DFT results

crystal & system & functional & remark & result \\
\hline
low-cristobalite SiO$_{2}$(101) (single-silanol coverage: 4.9 nm⁻²) & band of the rock of CH3 bonded to Si (the 3rd highest in wavenumber of 3 such; one mode per cell) at the reacting site before the step O-SiMe3* + InMe3 → O-InMe2* + SiMe4 (earlier: SiMe3(NMe2) binds at O-H and loses NMe2 as HNMe2), computational cell 1.6 nm² in area & PBEsol & not checked against measurements; less sure, as it couples to atoms that were held & integrated IR absorption intensity per cell, polarised along the surface normal 0.2 km/mol \\
a-InGaZnO$_{4}$ with 6.9 surface OH sites per nm² & band of the symmetric C-H stretch of CH2 bonded to C and O (3 modes per cell) at the reacting site after the step O-H* + Si(OEt)4 → O-Si(OEt)3* + EtOH, computational cell 1.2 nm² in area & PBEsol & not checked against measurements; one small patch, and a learned potential made the glass; the product may have lower forms; rough, from few k-points & per-cell infrared absorption intensity summed over x and y in the surface plane 71 km/mol \\
otherwise H-covered Si(001)-2×1 & band of the umbrella of GeH3 bonded to Ge (one mode per cell) at the reacting site after the step GeH4(g) → GeH3* + H* (at the two atoms of one dimer (bare Si and bare Ge)), 2.4 nm² cell & rev-vdW-DF2 & not checked against measurements; the product may have lower forms & integrated IR absorption intensity per cell, polarised along the surface normal 110 km/mol \\
β-Si$_{3}$N$_{4}$(0001) covered with NH$_{2}$ (6.0 nm⁻²) and NH (6.0 nm⁻²) & band of the symmetric N-H stretch of hydrogen-bonded NH2 bonded to Si (one mode per cell) at the reacting site after the step Ru(dmbd)(CO)3 → Ru(dmbd)(CO)2* + CO (dmbd = 2,3-dimethylbutadiene), computational cell 1.5 nm² in area & PBEsol & not checked against measurements; the product may have lower forms & integrated IR absorption intensity per cell, polarised along the surface normal 4.1 km/mol \\